| crystal | symmetry | case | method | result |
|---|---|---|---|---|
| Ag1 As3 Sn2 | Cc | $\mathrm{S_{As}}$ center (site 1 of 3), substitution level 1/18 | r2SCAN | lattice parameter a 7.368 Å; b 12.90 Å; cell length c 7.421 Å; average distance from the dopant site to its 4 nearest neighbors 2.654 Å; relative change in mean atomic volume 0.133 % |
| ordered Cd$_{0.2}$Zn$_{0.8}$O | I$\bar{4}$ | $\mathrm{N_{O}}$ center (next to 1 Cd and 3 Zn), substitution level 1/15 | HSE06 | lattice parameter a 7.376 Å; cell length c 4.683 Å; average distance from the dopant site to its 4 nearest neighbors 2.056 Å; relative change in mean atomic volume 0.403 % |
| WMoSeTe3 | Pmm2 | Br substituting for Te (site 1 of 3), 1 in 12 | r2SCAN+rVV10 | lattice parameter a 3.468 Å; b 13.87 Å; cell length c 6.039 Å; average distance from the dopant site to its 3 nearest neighbors 2.646 Å; relative change in mean atomic volume -1.084 % |
| As1 B1 Ga1 Sb1 | Pmm2 | - | r2SCAN | lattice parameter a 3.810 Å; b 3.849 Å; cell length c 5.596 Å |
| In3 O2 Sr9 | P$\bar{3}$m1 | - | r2SCAN | lattice parameter a 7.484 Å; cell length c 9.161 Å |
| Hf4TaSe5Te5 | P3m1 | - | r2SCAN+D3(BJ) | lattice parameter a 3.806 Å; cell length c 32.61 Å |
| Magnéli phase Ti$_5$O$_9$ | - | $\mathrm{As_{O}}$ center (site 8 of 9), substitution level 1/18 | r2SCAN | lattice parameter a 5.702 Å; b 7.035 Å; cell length c 8.622 Å; average distance from the dopant site to its 3 nearest neighbors 2.453 Å; relative change in mean atomic volume 3.865 % |
| Ba2 Cu1 Ga3 Ge4 | P$\bar{4}$m2 | - | PBEsol | lattice parameter a 4.594 Å; cell length c 10.11 Å |
| Ti5Ga2N3 | R-3m | Sn substituting for Ti (site 3 of 3), 5% Sn | r2SCAN | lattice parameter a 2.999 Å; cell length c 47.82 Å; average distance from the dopant site to its 3 nearest neighbors 2.561 Å; relative change in mean atomic volume 1.732 % |
| Co1 Ti2 | I4/mmm | - | PBEsol | lattice parameter a 2.953 Å; cell length c 9.454 Å; density 6.231 g/cm3; mean nearest-neighbour distance 2.555 Å; shortest interatomic distance 2.555 Å |
| Pt2Pd | I4/mmm | Co substituting for Pt, 1 in 18 | PBEsol | lattice parameter a 2.753 Å; cell length c 11.66 Å; average distance from the dopant site to its 12 nearest neighbors 2.718 Å; relative change in mean atomic volume -0.801 % |
| B3 Fe7 | P6$_3$mc | $\mathrm{S_{B}}$ center, substitution level 1/12 | PBEsol | lattice parameter a 7.012 Å; cell length c 4.314 Å; average distance from the dopant site to its 6 nearest neighbors 2.113 Å; relative change in mean atomic volume 1.866 % |